Ir5AuZn6 (Immm), Au_Ir× center (site 1 of 3), 24 atoms/cell by r²SCAN -> density of electronic states g(E) within roughly 0.4 eV on either side of the Fermi level 0.342 states/eV per atom
La2Pt3As (Fmmm), Zn_As center, on 1 of 6 sublattice sites by r²SCAN -> substitution energy E_sub 1.6 eV
BaPt2Zn4 (P42/mnm) by HSE -> density of electronic states g(E) within roughly 0.4 eV on either side of the Fermi level 0.238 states/eV per atom
YZn4Ga2 (Cmmm), (110)-oriented surface, 7.7 Å slab by GGA-PBEsol -> density of electronic states g(E) within roughly 0.2 eV on either side of the Fermi level 0.345 states/eV per atom
YAgAl (P-62m), (10-10)-oriented surface, 12.4 Å slab by r2SCAN+SOC -> work function 3.2 eV
SbS2 (C2/m), sheet, 1 layer by HISS -> ionization potential (IP) 6.1 eV
WTaAs3 (C2/m), (001)-oriented surface, 8.0 Å slab by GGA-PBEsol -> calculated band-gap energy 0.0 eV
Ta2Nb7 (C2/m), Hf_Nb center (site 1 of 4), on 1 of 28 sublattice sites by HSE -> density of electronic states g(E) within roughly 0.4 eV on either side of the Fermi level 1.102 states/eV per atom
CdHgSSe (Cm) by r²SCAN -> unit-cell edge length a 27.95 Å, lattice parameter b 4.267 Å, lattice parameter c 7.380 Å
Ge4Si (Cm), neutral Ge vacancy (site 5 of 8), 50-atom cell, Ge-rich by r2SCAN+SOC (remark: doubtful: it includes the strain energy of another functional's geometry) -> E_form 3.3 eV
NiCo3Ru (Cmcm) by r²SCAN -> net magnetization 1.4 μB/atom
tetragonal SrHfO3 (I4/mcm), Lu substituting for Hf, 1 in 6 by GGA-PBEsol (remark: doubtful: the moment doesn't fit the electron count, so bands are partly filled on this k-mesh) -> net magnetic moment of the simulation cell (spin only) 0.711 μB, maximum spin magnetic moment on a single atom 0.126 μB